Calculated properties

At the r2SCAN level, In2 N5 Sc2 Y1 [Cm] ((001) biaxial strain, ε = +3%) shows a longest Sc–neighbour distance in the first coordination sphere of 2.441 Å and an out-of-plane strain ε⊥ for the (001) orientation of -2.094 %.
At the HSE06 level, Ir1 Ni1 [Pm3̄m] (constrained to the IrAl lattice) shows an electronic DOS in a window of about ±0.2 eV centered on the Fermi energy of 0.604 states/eV per atom, an electron spin polarization in an energy window around EF of -48.41 % and a maximum spin magnetic moment on a single atom of 1.309 μ_B.
According to HSE03, Ce1 Na1 S2 [R3̄m] has a net spin moment of 0.25 μB/atom.
At the PBEsol+D3 level, As1 Cu1 Se1 Si1 [R3m] (constrained to the CuSiAsS lattice) shows an electronic DOS in a window of about ±0.2 eV centered on the Fermi energy of 0.126 states/eV per atom.
According to HSE12, Co4 Ni1 Pd1 Sc6 [I4/mmm] has an atomic volume of 16.9 Å³ per atom.
At the PBEsol level, AlNbO4 [P21/c] shows a bulk modulus B of 217 GPa.
At the PBEsol level, rhombohedral Al₄C₃ [R3̄m] ((112̄0) biaxial strain, ε = +1.5%) shows a computed min. direct gap of 1.847 eV.
According to r2SCAN, Ba1 Pt1 Sn3 [I4mm] has an atomic volume of 27.1 Å³ per atom.
According to r2SCAN, C1 Si3 Sn2 [Imm2] ((100) biaxial strain, ε = +1.5%) has a cell length a of 3.758 Å, a cell length b of 3.972 Å, a c-axis lattice parameter of 16.90 Å, a calculated density of 4.393 g cm⁻³, an average nearest-neighbor distance of 2.328 Å and a minimum distance from C to its nearest neighbors of 2.099 Å.
According to r²SCAN+rVV10+SOC, Nb1 Pt3 Ru6 Ta2 [C2/m] (under 4 GPa) has an atomic volume of 14.4 Å³ per atom.
According to PBEsol, ordered Cd₀.₆Zn₀.₄Se₀.₆Te₀.₄ [Cm] has an E_f of -0.50 eV/atom.
According to PBEsol, At2 Cs2 O1 Rb2 [I4/mmm] has an atomic volume of 43.5 Å³ per atom.